Computed values

compound, system, method, remark, result
"adsorbed WF6 on the NH-terminated TiN(111) surface, with NH groups occupying all of the next N positions", "intact molecule, surface coverage 1.08 nm^-2", r2SCAN+rVV10, an idealized termination, surface deformation energy 0.06 eV; energy cost of distorting the adsorbate from its free geometry to its adsorbed geometry 0.30 eV; adsorbate-surface interaction energy E_int at the adsorbed geometry -1.59 eV; change in nonlocal dispersion energy on adsorption -0.25 eV
abstraction reaction Ga(CH3)3 + OH → Ga(CH2)(CH3)2 + H2O in the gas phase, -, ωB97X-D3(BJ), -, "C–H bond distance (reacting bond, first reactant) 1.10 Å; MBO(C–H) for the reacting bond in the first reactant 0.95; Ga partial charge in the first reactant (Hirshfeld scheme) 0.52 e; partial charge on the reacting carbon atom of the first reactant (Hirshfeld) -0.29 e"
initially clean Ge(100)-p(2×2) with buckled dimers after adsorption of 3.1 N atoms per nm², "removal of one surface atom as Ge(g), A = 1.28 nm² per surface cell", r2SCAN+rVV10, "not checked against measurements; a rebuilt layer, which a real surface needn't reach; an upper bound", "lowest removal energy found among the sites, with any ligands supplied by the surface 4.92 eV"
borosilicate glass with an atomic ratio B:Si = 4:15 (modeled as Si30B8O72), "reaction B-O + NH3 → B-NH2 + H-O of one molecule with one B-O bond, attack on B in one BO3 unit, breaking a representative 1.36 Å bond to the O that bridges 1 B and 1 Si at 143°", PBE0-D3(BJ) on r2SCAN+rVV10 geometries, the same calculation in r2SCAN+rVV10 missed its lab check on reaction energies; the glass is a bond-switching model, reaction energy relative to the gas-phase molecule and the pristine glass (negative = exothermic) 0.25 eV